crystal & system & theory & remark & result \\
\hline
baddeleyite-type HfO$_{2}$ & H$_{i}$–Sc$_{Hf}$ complex, charge +1, spin 1/2, about C1 symmetry, nucleus: H with 1 O at 0.98 Å and 1 Sc at 2.27 Å, part of the defect, 2.67 Å from the atom with the most spin & DD-PBE0 on HSE06 geometries & - & ¹H isotropic hyperfine coupling constant 0.24 MHz; ¹H anisotropic hyperfine constant b (A∥ = a + 2b) 2.94 MHz; net unpaired spin inside the atomic Voronoi polyhedron -0.001 electrons \\
CdTe (space group F-43m) doped with 4.5×10²⁰ cm⁻³ Al occupying 3.12% of the Cd sublattice & periodic array of neutral dopants, at the undoped r2SCAN+rVV10 lattice, no spin-orbit coupling & r2SCAN & not checked against measurements; the sampled k-points may miss some valleys & E$_{F}$ − E$_{C}$ 0.988 eV \\
α-quartz SiO2(0001) with 9.7 geminal silanols per nm² & surface O atom (bonded to Si, and to Si of the adsorbate; accepting an H bond from O; 0.2 Å above the adsorbate-free surface's top heavy atom) beside the adsorbed product of the step O-H* + Si2Cl6 → O-Si(SiCl3)Cl2* + HCl (SiCl3 = trichlorosilyl), coverage 0.70 per nm² & r2SCAN on r2SCAN+rVV10 geometries & the product may have lower forms & Bader charge on O in the ground state -1.62 e; Bader atomic charge q(O) in the core-hole final state, hole charge counted -0.93 e \\
amorphous phase of GeS$_{2}$ & reaction S-S + H2O → S-OH + H-S of one molecule with one S-S bond, at one 2.05 Å bond picked for a low product, with the attacked S bonded to 2 S, and the leaving S to 1 S and 1 Ge at an angle of 98° to the bond & r2SCAN+rVV10 & not checked against measurements; a learned potential made the glass & ΔE(free molecule + empty glass → pre-reaction complex) -0.41 eV \\
beta-Ga$_{2}$O$_{3}$ & W$_{Ga}$, octahedral Ga site, charge +2, 1 unpaired electron, no free-carrier scattering, 1e20 defects/cm³ & PBEsol (partly with r2SCAN force constants) + T-matrix and Boltzmann transport & the same calculation in r2SCAN missed its lab check on dopants that give free carriers; leaves out scattering by the defect's spin or reorientation & mean rate of pure mass-difference scattering of phonons by defects at 1.5 THz 2.1 ns⁻¹; mean rate of pure mass-difference scattering of phonons by defects at 2 THz 13 ns⁻¹; mean rate of pure mass-difference scattering of phonons by defects at 3 THz 75 ns⁻¹; mean rate of pure mass-difference scattering of phonons by defects at 4 THz 48 ns⁻¹; mean rate of pure mass-difference scattering of phonons by defects at 6 THz 22 ns⁻¹ \\
clean (111) surface of rhodium & band of the antisymmetric deformation of CH3 bonded to two Rh (mixed with the umbrella of CH3 bonded to two Rh; the higher in wavenumber of 2 such; one mode per cell) at the reacting site after the step AlMe3 → AlMe2* + Me*, 1.0 nm² cell & rev-vdW-DF2 & such values missed their lab check in r2SCAN+rVV10; the product may have lower forms & harmonic wavenumber 1439 cm-1 \\
HfF$_{4}$(100) + 1 HfF$_{4}$ unit & reaction Hf* + 4 F* + 3 SiI4(g) → HfFI3(g) + 3 SiFI3(g) at the added Hf atom (originally bonded to 6 F), 1.52 nm² cell & RPBE//r2SCAN+rVV10 & r2SCAN+rVV10 missed its lab check on which materials etch & overall reaction energy, normalised to the number of atoms removed -0.47 eV \\
4H-CSi & Sc$_{Si}$–O$_{C}$ complex, 4H polytype, charge 0, spin 1/2, on the hexagonal site of C and the quasi-cubic site of Si, about C1 symmetry, nucleus: Sc with 1 O at 2.05 Å and 3 C at 2.11 to 2.15 Å, part of the defect, 3.05 Å from the atom with the most spin & HSE06 & transition-metal guests' couplings missed their lab check & A(⁴⁵Sc) principal value of smallest magnitude 16.3 MHz; intermediate-magnitude principal value of the ⁴⁵Sc hyperfine tensor 17.8 MHz; eigenvalue of the hyperfine matrix A(⁴⁵Sc) with the largest absolute value 57.6 MHz; core contribution to the ⁴⁵Sc Fermi contact term -8.10 MHz \\